Relaxed structures from a DFT study of interstitial O at the threading screw (c-type) dislocation in GaN (P63mc)

They can include metastable forms and reference structures, such as a clean host or a free molecule. Learned potentials proposed many of the starting structures, and made any amorphous part.

The defect in the dipole's cell (Ga336N336O), relaxed in r2SCAN:
673
Lattice="17.5781 -19.2567 2.5678 20.6375 19.2567 -2.5087 0 0 10.3674" pbc="T T T"
N 15.388 13.287 -1.402
N 16.969 10.531 -1.342
N 23.316 10.557 -1.293
N 24.898 13.325 -1.283
N 20.142 10.548 -1.24
N 18.552 13.309 -1.193
N 21.726 13.32 -1.157
N 23.301 16.089 -0.986
Ga 13.751 8.696 -0.922
Ga 26.524 8.723 -0.866
N 20.129 16.079 -0.947
Ga 15.349 11.445 -0.807
Ga 15.345 5.949 -0.658
Ga 24.931 5.971 -0.654
Ga 16.944 8.701 -0.684
Ga 23.333 8.721 -0.654
Ga 24.927 11.473 -0.72
Ga 20.139 8.713 -0.592
Ga 18.539 11.457 -0.62
Ga 21.734 11.466 -0.591
Ga 16.941 14.205 -0.583
Ga 18.544 5.961 -0.504
Ga 21.739 5.969 -0.5
Ga 20.133 14.209 -0.46
Ga 23.325 14.218 -0.503
Ga 16.952 3.213 -0.324
Ga 20.145 3.221 -0.271
Ga 23.335 3.223 -0.323
N 4.255 3.242 -0.246
Ga 18.534 16.953 -0.243
Ga 21.715 16.962 -0.221
Ga 12.195 0.462 0.024
Ga 15.378 0.467 -0.005
Ga 18.558 0.468 0.006
Ga 21.73 0.472 0.013
Ga 24.892 0.46 -0.003
N 7.499 3.232 0.06
N 32.741 3.159 0.074
N 9.265 0.39 0.237
Ga 2.639 2.289 0.237
Ga 23.36 -2.28 0.378
Ga 5.833 2.287 0.356
Ga 34.439 2.267 0.406
Ga 13.819 -2.285 0.486
N 9.055 5.953 0.5
N 31.224 5.965 0.51
Ga 26.545 -2.298 0.608
N 29.529 3.236 0.715
N 10.621 8.709 0.688
Ga 24.963 -5.04 0.764
N 8.947 -3.148 0.784
Ga 31.118 2.144 0.815
N 10.74 3.217 0.807
N 29.66 8.735 0.76
N 7.43 -5.929 0.93
Ga 12.24 -5.025 0.917
Ga 10.632 -2.245 0.944
N 29.384 -0.571 0.894
Ga 9.053 2.386 0.874
Ga 7.397 5.033 0.873
Ga 32.853 4.988 0.88
N 12.222 5.949 0.969
N 28.058 5.991 0.965
N 13.791 8.707 1.033
N 31.414 -3.216 1.114
Ga 8.988 7.781 1.145
N 26.482 8.741 1.089
N 15.38 11.466 1.147
Ga 10.649 -7.774 1.157
Ga 28.121 -5.073 1.168
N 24.897 11.499 1.235
N 5.818 -3.167 1.323
N 15.37 5.926 1.298
N 24.879 5.99 1.299
N 16.959 8.698 1.27
N 23.304 8.733 1.299
N 18.549 11.469 1.333
Ga 29.74 -7.802 1.43
Ga 9.062 -4.987 1.373
Ga 29.685 -2.408 1.385
N 13.797 3.141 1.439
N 26.446 3.279 1.381
Ga 10.584 5.026 1.389
Ga 29.703 5.044 1.359
N 20.135 8.71 1.361
N 21.721 11.484 1.362
N 16.97 14.232 1.37
Ga 7.478 -7.774 1.513
N 34.537 -3.177 1.508
N 18.547 5.939 1.45
N 21.723 5.953 1.454
Ga 12.164 7.791 1.531
N 20.135 14.238 1.494
N 23.308 14.253 1.451
N 16.964 3.17 1.633
N 23.311 3.193 1.629
Ga 28.115 7.819 1.573
Ga 13.751 10.548 1.637
Ga 31.337 -5.061 1.67
N 7.168 -0.374 1.667
O 27.304 0.747 1.686
N 20.139 3.185 1.684
Ga 26.521 10.572 1.732
N 18.544 16.994 1.711
N 21.715 17.001 1.734
Ga 5.878 -5.034 1.794
N 4.178 -0.393 1.811
N 29.952 0.41 1.794
Ga 15.344 7.789 1.837
Ga 15.347 13.291 1.825
Ga 7.4 -2.255 1.895
N 1.054 -0.413 1.857
N 33.029 -0.38 1.851
N 36.138 -0.416 1.92
N 15.398 0.397 1.95
N 24.765 0.405 1.95
Ga 28.085 2.386 1.933
Ga 13.751 5.031 1.867
Ga 26.506 5.114 1.852
Ga 24.92 7.831 1.868
Ga 16.942 10.54 1.888
Ga 23.329 10.567 1.937
Ga 24.928 13.32 1.946
N 12.244 0.292 1.979
N 18.553 0.421 1.961
N 21.691 0.429 1.967
Ga 18.54 7.797 1.999
Ga 21.734 7.808 2.01
Ga 20.136 10.55 1.991
Ga 18.536 13.291 2.036
Ga 32.926 -2.291 2.13
Ga 12.228 2.221 2.055
Ga 16.946 5.046 2.099
Ga 23.331 5.066 2.099
Ga 21.731 13.304 2.073
Ga 4.256 -2.282 2.194
N 2.632 2.352 2.194
Ga 20.139 5.055 2.168
Ga 23.324 16.056 2.242
N 15.393 -16.03 2.327
N 18.616 -16.022 2.26
N 17.002 -2.339 2.281
N 20.184 -2.332 2.261
N 23.368 -2.337 2.337
Ga 8.808 0.345 2.311
Ga 15.375 2.29 2.319
Ga 24.928 2.314 2.275
N 5.813 2.38 2.306
Ga 20.127 16.042 2.28
N 13.829 -2.361 2.438
Ga 18.553 2.302 2.399
Ga 21.735 2.31 2.399
N 34.477 2.357 2.368
N 17.002 -13.292 2.517
N 20.216 -13.286 2.516
N 18.603 -5.078 2.486
N 21.797 -5.077 2.528
N 18.608 -10.553 2.613
N 17.006 -7.818 2.637
N 20.207 -7.815 2.617
N 15.412 -5.084 2.59
N 26.59 -2.306 2.566
Ga 2.622 0.462 2.595
Ga 5.727 0.474 2.589
N 13.781 -13.306 2.684
N 23.429 -13.289 2.692
N 15.4 -10.559 2.7
N 21.816 -10.549 2.684
N 23.41 -7.807 2.749
N 24.998 -5.058 2.719
Ga 16.982 -0.455 2.702
Ga 20.13 -0.45 2.704
Ga 23.243 -0.448 2.734
Ga 34.59 0.452 2.694
Ga 37.702 0.456 2.675
Ga 17.019 -16.972 2.812
N 13.81 -7.819 2.807
Ga 13.835 -0.459 2.756
Ga 26.308 -0.426 2.784
Ga 31.666 0.637 2.758
N 8.97 2.272 2.83
N 31.302 2.527 2.779
N 7.427 5.062 2.826
N 32.875 5.133 2.833
N 12.199 -10.542 2.931
N 25.018 -10.55 2.912
N 12.229 -5.092 2.869
N 10.676 -2.422 2.904
N 26.602 -7.79 3.025
Ga 18.597 -3.209 2.979
Ga 21.77 -3.208 3.012
Ga 4.212 3.214 2.98
Ga 15.417 -14.229 3.146
Ga 18.61 -14.221 3.069
N 10.61 -7.771 3.113
N 28.189 -5.02 3.129
Ga 15.433 -3.214 3.071
Ga 10.714 -0.536 3.112
N 9.035 7.77 3.103
Ga 21.797 -14.22 3.151
Ga 17.015 -11.475 3.25
Ga 20.202 -11.468 3.245
Ga 17.019 -5.967 3.209
Ga 20.196 -5.962 3.182
Ga 24.96 -3.181 3.167
Ga 18.609 -8.718 3.262
Ga 21.794 -8.712 3.321
Ga 23.379 -5.951 3.302
N 9.009 -4.992 3.334
N 29.862 -2.329 3.314
Ga 7.383 3.181 3.273
Ga 32.943 3.275 3.279
N 29.64 5.058 3.316
Ga 13.824 -11.48 3.408
Ga 23.386 -11.468 3.402
Ga 15.426 -8.726 3.353
N 29.782 -7.782 3.388
Ga 13.848 -5.978 3.393
Ga 12.298 -3.242 3.371
N 10.63 4.974 3.351
Ga 24.975 -8.71 3.531
N 7.434 -7.753 3.47
N 12.206 7.756 3.489
N 28.069 7.805 3.53
Ga 12.238 -8.708 3.586
Ga 26.553 -5.939 3.591
N 31.384 -5.025 3.623
N 13.789 10.535 3.593
Ga 10.652 -11.469 3.709
Ga 10.654 -5.935 3.738
Ga 28.171 -3.161 3.657
Ga 8.983 5.928 3.724
Ga 31.302 5.958 3.737
N 26.487 10.568 3.688
N 5.845 -4.981 3.752
Ga 29.731 -0.48 3.792
N 13.797 4.989 3.825
N 26.464 5.064 3.813
N 15.377 7.768 3.792
N 24.894 7.81 3.823
N 16.962 10.542 3.841
N 15.373 13.316 3.776
Ga 9.065 -8.693 3.92
Ga 28.15 -8.707 3.857
N 7.429 -2.172 3.854
N 27.999 2.302 3.851
Ga 29.695 3.225 3.911
Ga 10.574 8.703 3.915
N 20.137 10.554 3.944
N 23.311 10.565 3.891
N 24.896 13.329 3.901
Ga 29.735 -5.947 4.011
Ga 9.079 -3.167 3.989
N 12.243 2.179 4
Ga 10.567 3.14 4
N 18.551 7.783 3.953
N 21.725 7.795 3.964
Ga 29.705 8.724 3.987
N 18.544 13.316 3.991
N 21.722 13.324 4.027
N 32.97 -2.257 4.08
N 4.257 -2.233 4.15
N 16.967 5.014 4.054
N 20.14 5.028 4.123
N 23.308 5.041 4.054
Ga 7.478 -5.93 4.158
N 24.891 2.283 4.242
Ga 12.156 5.935 4.196
Ga 28.116 5.979 4.195
N 20.119 16.083 4.236
N 23.296 16.092 4.199
Ga 31.315 -3.205 4.338
N 15.382 2.248 4.273
Ga 13.75 8.704 4.26
Ga 26.522 8.731 4.317
N 18.557 2.265 4.354
N 21.729 2.274 4.356
Ga 15.341 11.464 4.371
Ga 5.898 -3.177 4.548
N 2.656 0.502 4.548
N 5.855 0.536 4.521
Ga 15.344 5.953 4.525
Ga 24.921 5.994 4.534
Ga 16.939 8.708 4.498
Ga 23.327 8.73 4.531
Ga 24.925 11.477 4.464
N 34.523 0.49 4.646
N 37.692 0.494 4.629
Ga 26.518 3.266 4.597
Ga 20.135 8.718 4.591
Ga 18.534 11.462 4.563
Ga 21.73 11.471 4.593
Ga 16.933 14.213 4.6
Ga 34.511 -3.225 4.73
N 13.771 -0.509 4.712
N 16.966 -0.492 4.657
N 20.141 -0.486 4.659
N 23.292 -0.483 4.689
N 26.383 -0.465 4.721
N 31.328 0.418 4.673
Ga 13.742 3.202 4.662
Ga 18.54 5.966 4.679
Ga 21.733 5.977 4.683
Ga 20.128 14.213 4.724
Ga 23.322 14.221 4.681
N 17.027 -16.914 4.769
Ga 23.332 3.24 4.847
N 18.588 -3.231 4.934
Ga 7.509 -0.405 4.907
Ga 28.017 0.51 4.865
N 4.257 3.241 4.937
Ga 16.951 3.215 4.86
Ga 20.142 3.225 4.912
Ga 18.522 16.956 4.94
N 18.614 -14.172 5.023
N 15.385 -3.234 5.027
N 21.79 -3.23 4.967
Ga 4.266 -0.451 5.046
Ga 21.709 16.964 4.963
N 15.419 -14.171 5.102
N 21.808 -14.165 5.104
N 20.204 -5.969 5.136
N 25.005 -3.222 5.126
Ga 1.071 -0.463 5.089
Ga 32.92 -0.504 5.078
N 10.464 -0.405 5.092
N 17.011 -11.439 5.203
N 20.212 -11.437 5.197
N 18.608 -8.705 5.215
N 17 -5.968 5.162
Ga 36.106 -0.475 5.153
Ga 12.194 0.463 5.208
Ga 15.376 0.469 5.179
Ga 18.554 0.471 5.193
Ga 21.716 0.483 5.207
Ga 24.851 0.525 5.194
N 7.499 3.23 5.244
N 32.863 3.247 5.233
N 15.406 -8.7 5.306
N 21.814 -8.706 5.275
N 13.792 -5.964 5.349
N 23.413 -5.966 5.258
N 12.163 -3.207 5.334
N 13.814 -11.424 5.362
N 23.414 -11.447 5.355
N 9.264 0.39 5.421
Ga 2.643 2.288 5.422
Ga 15.445 -16.049 5.549
Ga 18.618 -16.046 5.488
N 12.198 -8.699 5.543
N 25.018 -8.714 5.486
N 26.62 -5.948 5.547
Ga 16.998 -2.285 5.51
Ga 20.181 -2.282 5.489
Ga 5.834 2.286 5.54
N 28.277 -3.135 5.623
Ga 23.366 -2.27 5.558
Ga 34.485 2.267 5.597
Ga 17.024 -13.298 5.746
Ga 20.202 -13.294 5.746
N 10.611 -11.453 5.666
N 10.589 -5.934 5.697
Ga 18.604 -5.038 5.716
Ga 13.819 -2.283 5.67
N 9.055 5.95 5.683
N 31.244 5.962 5.699
Ga 18.611 -10.544 5.844
N 28.2 -8.723 5.814
Ga 20.202 -7.791 5.848
Ga 15.421 -5.039 5.82
Ga 21.789 -5.035 5.758
Ga 26.554 -2.25 5.768
Ga 31.288 2.299 5.834
Ga 13.855 -13.275 5.907
Ga 23.382 -13.301 5.918
Ga 15.432 -10.538 5.929
Ga 21.795 -10.544 5.914
N 9.02 -8.696 5.876
Ga 17.018 -7.791 5.868
N 29.587 3.216 5.867
N 10.62 8.702 5.871
N 29.66 8.729 5.944
Ga 13.832 -7.79 6.038
Ga 23.388 -7.789 5.978
N 29.791 -5.946 5.965
Ga 24.971 -5.021 5.953
N 8.946 -3.146 5.968
N 10.741 3.215 5.991
Ga 24.981 -10.552 6.139
N 7.429 -5.925 6.114
Ga 12.241 -5.023 6.101
Ga 10.632 -2.244 6.128
Ga 9.053 2.384 6.057
Ga 7.397 5.031 6.056
Ga 32.893 5.029 6.086
Ga 12.242 -10.54 6.159
Ga 26.569 -7.78 6.249
N 12.223 5.945 6.153
N 28.076 5.962 6.152
N 13.793 8.697 6.216
Ga 10.65 -7.769 6.34
Ga 28.153 -4.984 6.331
N 31.343 -3.124 6.299
Ga 8.987 7.777 6.328
N 26.489 8.728 6.273
N 15.392 11.439 6.325
N 24.901 11.493 6.419
N 5.815 -3.165 6.507
Ga 29.722 5.014 6.538
N 15.373 5.921 6.482
N 24.912 5.947 6.49
N 16.966 8.687 6.453
N 20.141 8.704 6.546
N 23.317 8.717 6.486
N 18.555 11.462 6.517
N 21.728 11.477 6.546
Ga 29.737 -7.782 6.614
Ga 9.062 -4.985 6.557
N 13.8 3.138 6.623
N 26.518 3.158 6.572
Ga 10.585 5.024 6.573
N 18.554 5.932 6.634
N 21.735 5.942 6.639
N 16.98 14.222 6.556
N 23.312 14.25 6.635
Ga 7.478 -7.77 6.697
N 34.518 -3.168 6.688
Ga 29.718 -2.17 6.749
Ga 12.165 7.786 6.715
N 20.143 14.234 6.677
Ga 31.318 -5.011 6.826
N 16.971 3.166 6.817
N 23.343 3.173 6.811
Ga 28.119 7.8 6.756
Ga 13.757 10.535 6.819
N 7.166 -0.373 6.852
N 28.213 0.352 6.869
N 20.155 3.177 6.869
Ga 26.524 10.563 6.915
N 18.562 16.992 6.894
N 21.723 17.001 6.917
Ga 5.877 -5.032 6.978
N 1.036 -0.411 7.043
N 4.171 -0.392 6.995
N 32.917 -0.376 7.029
Ga 26.542 5.048 7.03
Ga 15.348 7.783 7.02
Ga 15.375 13.249 7.009
Ga 7.399 -2.254 7.079
N 36.088 -0.413 7.108
N 15.407 0.396 7.135
N 18.578 0.418 7.148
N 24.957 0.406 7.149
Ga 28.151 2.274 7.06
Ga 13.752 5.028 7.051
Ga 24.935 7.805 7.052
Ga 16.952 10.525 7.071
Ga 23.336 10.556 7.12
Ga 24.931 13.315 7.129
N 12.248 0.291 7.163
N 21.759 0.422 7.16
Ga 12.23 2.22 7.24
Ga 18.546 7.79 7.183
Ga 21.741 7.8 7.195
Ga 20.142 10.544 7.175
Ga 18.547 13.284 7.22
Ga 32.909 -2.284 7.316
Ga 16.95 5.042 7.283
Ga 23.343 5.051 7.284
Ga 21.737 13.299 7.256
N 18.623 -16.021 7.443
Ga 4.253 -2.281 7.378
N 20.197 -2.33 7.444
N 29.47 -0.281 7.352
N 2.626 2.351 7.378
Ga 20.147 5.049 7.353
Ga 23.329 16.055 7.425
N 15.418 -16.024 7.507
N 17.008 -2.338 7.464
N 23.4 -2.335 7.514
Ga 8.807 0.344 7.495
Ga 15.379 2.289 7.503
Ga 24.949 2.306 7.496
N 5.81 2.38 7.489
Ga 20.139 16.038 7.465
N 13.832 -2.362 7.621
Ga 18.562 2.3 7.584
Ga 21.753 2.306 7.587
N 34.452 2.344 7.556
N 17.011 -13.287 7.701
N 20.218 -13.285 7.7
N 18.607 -5.074 7.67
N 21.803 -5.071 7.712
N 26.634 -2.369 7.734
N 18.611 -10.55 7.797
N 17.009 -7.814 7.821
N 20.21 -7.811 7.801
N 15.414 -5.082 7.774
Ga 2.611 0.462 7.779
Ga 5.723 0.474 7.773
Ga 31.398 0.564 7.786
N 31.241 2.444 7.813
N 13.805 -13.282 7.867
N 23.429 -13.29 7.875
N 15.408 -10.55 7.883
N 21.816 -10.549 7.868
N 23.41 -7.808 7.932
N 25.001 -5.062 7.908
Ga 13.841 -0.46 7.94
Ga 16.996 -0.455 7.886
Ga 20.168 -0.45 7.887
Ga 23.352 -0.445 7.909
Ga 26.571 -0.445 7.888
Ga 34.51 0.446 7.876
Ga 37.673 0.454 7.856
Ga 17.031 -16.972 7.998
N 13.811 -7.817 7.991
N 8.968 2.271 8.013
N 7.425 5.059 8.009
N 32.853 5.065 8.042
N 25.017 -10.555 8.094
N 12.203 -10.539 8.116
N 12.23 -5.092 8.053
N 10.678 -2.422 8.088
N 26.599 -7.808 8.204
Ga 18.605 -3.205 8.163
Ga 21.789 -3.198 8.193
Ga 4.208 3.212 8.164
Ga 15.428 -14.224 8.331
Ga 18.615 -14.221 8.254
Ga 21.798 -14.221 8.334
N 10.61 -7.773 8.298
N 28.198 -5.078 8.287
Ga 15.437 -3.212 8.255
Ga 10.716 -0.536 8.295
N 9.032 7.764 8.286
Ga 17.019 -11.471 8.434
Ga 20.203 -11.467 8.428
Ga 18.611 -8.715 8.446
Ga 17.022 -5.964 8.393
Ga 20.2 -5.957 8.365
Ga 24.986 -3.179 8.355
Ga 15.43 -8.72 8.538
Ga 21.793 -8.712 8.505
Ga 23.381 -5.951 8.485
N 9.01 -4.993 8.517
Ga 7.381 3.179 8.456
Ga 32.864 3.179 8.474
N 10.63 4.971 8.534
N 29.631 5.004 8.503
Ga 13.834 -11.467 8.595
Ga 23.385 -11.47 8.585
N 29.785 -7.802 8.572
Ga 13.85 -5.976 8.577
Ga 12.299 -3.242 8.555
Ga 24.972 -8.717 8.712
N 7.435 -7.757 8.654
N 29.915 -2.495 8.705
N 12.206 7.751 8.673
N 28.07 7.787 8.712
Ga 12.239 -8.707 8.771
Ga 26.553 -5.963 8.764
N 31.419 -5.1 8.779
N 13.794 10.523 8.776
Ga 10.654 -11.47 8.892
Ga 10.654 -5.936 8.922
N 5.846 -4.982 8.935
Ga 28.162 -3.259 8.857
Ga 8.981 5.924 8.908
Ga 31.29 5.933 8.922
N 26.489 10.559 8.871
Ga 28.149 -8.717 9.04
N 7.431 -2.172 9.038
N 13.798 4.986 9.009
N 26.481 5.005 8.985
N 15.379 7.763 8.976
N 24.902 7.79 9.005
Ga 9.065 -8.697 9.103
N 28.008 2.12 9.076
Ga 29.657 3.181 9.124
N 18.556 7.777 9.137
N 21.73 7.787 9.148
Ga 10.573 8.694 9.099
Ga 29.748 -5.972 9.192
Ga 9.08 -3.167 9.172
N 12.242 2.177 9.184
Ga 10.566 3.138 9.183
N 16.968 5.012 9.238
N 23.315 5.021 9.237
Ga 29.703 8.715 9.171
Ga 7.479 -5.933 9.342
N 33.004 -2.271 9.266
N 4.26 -2.234 9.333
N 20.143 5.023 9.306
Ga 29.998 -0.747 9.412
N 24.897 2.245 9.449
Ga 12.155 5.931 9.38
Ga 28.112 5.963 9.381
N 15.382 2.247 9.457
N 18.558 2.263 9.538
N 21.732 2.267 9.54
Ga 31.432 -3.342 9.554
Ga 5.9 -3.178 9.731
N 31.436 0.438 9.692
N 2.659 0.503 9.73
N 5.856 0.537 9.704
N 26.45 -0.577 9.837
N 16.968 -0.493 9.839
N 20.147 -0.489 9.839
N 34.547 0.49 9.822
N 37.7 0.496 9.808
Ga 13.742 3.201 9.845
Ga 26.527 3.223 9.81
Ga 34.54 -3.233 9.919
N 13.772 -0.51 9.895
N 23.309 -0.502 9.854
N 17.013 -16.915 9.954
N 18.586 -3.232 10.117
N 21.785 -3.234 10.149
Ga 7.51 -0.405 10.09
N 18.608 -14.175 10.208
N 15.384 -3.236 10.211
Ga 4.268 -0.45 10.229
Ga 32.96 -0.491 10.25
N 15.409 -14.182 10.285
N 21.805 -14.168 10.288
N 16.997 -5.972 10.346
N 20.2 -5.971 10.319
N 24.989 -3.239 10.317
Ga 1.076 -0.461 10.271
Ga 36.121 -0.474 10.332
N 10.464 -0.406 10.274
Ga 27.908 0.484 10.332
N 17.006 -11.445 10.387
N 20.208 -11.441 10.381
N 18.605 -8.708 10.398
N 23.403 -5.976 10.441
N 23.41 -11.453 10.539
N 13.804 -11.448 10.55
N 15.401 -8.709 10.492
N 21.808 -8.71 10.459
N 13.791 -5.968 10.533
N 12.163 -3.209 10.518
Ga 15.421 -16.061 10.737
Ga 18.608 -16.05 10.672
N 12.196 -8.708 10.727
N 25.007 -8.73 10.669
N 26.595 -5.994 10.724
Ga 16.997 -2.286 10.693
Ga 20.179 -2.284 10.672
N 10.605 -11.474 10.85
N 28.181 -3.289 10.803
Ga 17.015 -13.305 10.93
Ga 20.197 -13.298 10.929
N 10.588 -5.938 10.881
Ga 18.601 -5.04 10.9
Ga 21.784 -5.039 10.941
Ga 18.606 -10.548 11.028
N 28.196 -8.734 10.999
Ga 20.198 -7.794 11.031
Ga 15.419 -5.042 11.004
Ga 13.836 -13.307 11.096
Ga 23.379 -13.305 11.102
Ga 15.423 -10.551 11.114
Ga 21.792 -10.548 11.097
N 9.02 -8.704 11.059
Ga 17.014 -7.796 11.052
Ga 13.829 -7.796 11.222
Ga 23.383 -7.797 11.161
N 29.792 -5.97 11.154
Ga 12.236 -10.552 11.343
Ga 24.976 -10.562 11.323
Ga 26.555 -7.807 11.435
